DFT results

* cleavage of the Si–N bond of the silicon nitride cluster model Si(NHSiH3)2(OH)-NHSiH3 by HCl in aqueous solution, with 3 extra water molecules treated explicitly, 1 mol L⁻¹ preassembled etchant, via an associative pathway: LC-ωPBE-D3(BJ)/SMD//B3LYP-D4 (remark: this method missed its lab check; ωB97M-V's Si-N barriers are far below those from measured etch rates) Gibbs energy barrier at 25 °C (largest rise from the reactants or any minimum reached first) 47.1 kJ/mol, log10 of the Eyring rate per bond in s⁻¹ (25 °C, 1 mol/L of preassociated etchant) 4.5
* aqueous cleavage of the Al-O bond of [Al(OH)3-OSi(OH)3]⁻ (a cluster model of a silicate of Al) by acid hydrolysis with H3O⁺, with 3 extra water molecules treated explicitly, 1 mol L⁻¹ etchant, via hydrolysis: PBE0-D3(BJ)/SMD//B3LYP-D4 (remark: this method missed its lab check; the metal has fewer neighbors than in many solids, so may react far more easily than its film; the metal may hold too few waters; ωB97M-V's barriers on metals are below measured ones; forms with a further bridge, which can be much lower, were left out) Gibbs energy barrier at 25 °C (largest rise from the reactants or any minimum reached first) 47.0 kJ/mol, log10 of the Eyring rate per bond in s⁻¹ (25 °C, 1 mol/L of etchant) 4.6
* aqueous cleavage of the Si-C bond of Si(OH)3-CH2Cl (a cluster model of a low-k film, as made or after a plasma) by HF, associative pathway, 3 additional explicit waters, etchant concentration 1 mol/L: ωB97M-V/SMD//B3LYP-D4 (remark: this method missed its lab check) Gibbs energy barrier at 25 °C (largest rise from the reactants or any minimum reached first) 146.8 kJ/mol, log10 of the Eyring rate per bond in s⁻¹ (25 °C, 1 mol/L of etchant) -12.9, log10 of the second-order Eyring rate constant per bond in L mol⁻¹ s⁻¹ (25 °C, dilute limit) -12.9
* the aqueous cleavage of the Si-N bond of Si(NH2)2F-NHSiH3 (a cluster model of silicon nitride) by HF2⁻ with NH4⁺, 3 further explicit waters, etchant at 1 mol/L, its parts already together, associative path: LC-ωPBE-D3(BJ)/SMD//B3LYP-D4 (remark: this method missed its lab check; probably overstates the barrier, as another protonated group would leave first; another path, with a much lower barrier, may be taken instead; ωB97M-V's Si-N barriers are far below those from measured etch rates) Gibbs energy barrier at 25 °C (largest rise from the reactants or any minimum reached first) 61.5 kJ/mol, log10 of the Eyring rate per bond in s⁻¹ (25 °C, 1 mol/L of preassociated etchant) 2.0
* wet-etch step in which aqueous H3O⁺ hydrolyzes the Si-C bond of a Si(CH2SiH3)(OH)2-CH2SiH3 cluster representing SiC or SiCO, extra explicit H2O: 3, etchant: 1 mol/L, pathway: direct, no adduct: ωB97M-V/SMD//B3LYP-D4 (remark: this method missed its lab check; a lower path may exist; probably too high, as the hydronium must stay beside the bond) Gibbs energy barrier at 25 °C (largest rise from the reactants or any minimum reached first) 158.2 kJ/mol, log10 of the Eyring rate per bond in s⁻¹ (25 °C, 1 mol/L of etchant) -14.9, log10 of the second-order Eyring rate constant per bond in L mol⁻¹ s⁻¹ (25 °C, dilute limit) -14.9
* Ge–O bond cleavage in GeF3-OSiH3 (a cluster model of SiGe oxide) by HF and H3O⁺ in aqueous solution, with 3 extra water molecules treated explicitly, 1 mol L⁻¹ preassembled etchant, via an associative pathway: ωB97M-V/SMD//B3LYP-D4 (remark: this method missed its lab check; rough, as its top isn't a saddle) Gibbs energy barrier at 25 °C (largest rise from the reactants or any minimum reached first) 41.9 kJ/mol, log10 of the Eyring rate per bond in s⁻¹ (25 °C, 1 mol/L of preassociated etchant) 5.4
* Si–O scission in SiO2 by F⁻(aq) with NH4⁺(aq) (cluster model: Si(OSiH3)(OH)2-OSiH3), with 3 extra waters treated explicitly, 1 mol L⁻¹ preassembled etchant, via an associative path other than the lowest path identified: ωB97M-V/C-PCM//B3LYP-D4 (remark: this method missed its lab check) Gibbs energy barrier at 25 °C (largest rise from the reactants or any minimum reached first) 65.2 kJ/mol
* aqueous Si–N hydrolysis assisted by H3PO4 at the Si(OH)-NH corner site of a Si4(NH)6 cage cluster model of silicon nitride with the remaining corners capped by H, associative pathway, 3 additional explicit waters, etchant concentration 1 mol/L: r2SCAN-D4/SMD//B3LYP-D4 (remark: this method missed its lab check; ωB97M-V's Si-N barriers are far below those from measured etch rates) Gibbs energy barrier at 25 °C (largest rise from the reactants or any minimum reached first) 52.7 kJ/mol, log10 of the Eyring rate per bond in s⁻¹ (25 °C, 1 mol/L of etchant) 3.6
* aqueous oxidation of the Si-H bond of Si(SiH3)(CH3)(OH)-H (a cluster model of silicon with carbon) by H2O2, etchant conc. 1 M, 3 added explicit waters, alternate to the lowest path located, single-step oxidation mechanism: ωB97M-V/SMD//B3LYP-D4 (remark: this method missed its lab check; probably too high, as this functional overestimates saddles with a long O-O bond) Gibbs energy barrier at 25 °C (largest rise from the reactants or any minimum reached first) 162.4 kJ/mol
* aqueous oxidation of the Si-Si bond of Si(OH)-Si at a corner of a ten-atom cage cut from silicon and capped with H, as on a (111) face (a cluster model of silicon) by HO2⁻, 3 extra explicit H2O, [etchant] = 1 M, multistep oxidation pathway: ωB97M-V/SMD//B3LYP-D4 (remark: this method missed its lab check) Gibbs energy barrier at 25 °C (largest rise from the reactants or any minimum reached first) 36.1 kJ/mol, log10 of the Eyring rate per bond in s⁻¹ (25 °C, 1 mol/L of etchant) 6.5, log10 of the second-order Eyring rate constant per bond in L mol⁻¹ s⁻¹ (25 °C, dilute limit) 8.2
* the aqueous cleavage of the Si-O bond of Si(OH)3-OAl(OH)3⁻ (a cluster model of a silicate of Al) by water, 3 further explicit waters, in pure water, associative path: ωB97M-V/C-PCM//B3LYP-D4 (remark: this method missed its lab check; the metal has fewer neighbors than in many solids, so may react far more easily than its film; the metal may hold too few waters; forms with a further bridge, which can be much lower, were left out) Gibbs energy barrier at 25 °C (largest rise from the reactants or any minimum reached first) 114.9 kJ/mol, log10 of the Eyring rate per bond in s⁻¹ (25 °C, in pure water) -7.3
* In–O bond breaking mediated by two HF in the In2O3 model compound In(OH)2(H2O)-OIn(OH)2(H2O) in water, etchant conc. 1 M, its parts pre-associated, 3 added explicit waters, alternate to the lowest path located, metal takes up the entering group first: PBE0-D3(BJ)/SMD//B3LYP-D4 (remark: this method missed its lab check; the metal has fewer neighbors than in many solids, so may react far more easily than its film; the metal may hold too few waters; ωB97M-V's barriers on metals are below measured ones; forms with a further bridge, which can be much lower, were left out) Gibbs energy barrier at 25 °C (largest rise from the reactants or any minimum reached first) 35.6 kJ/mol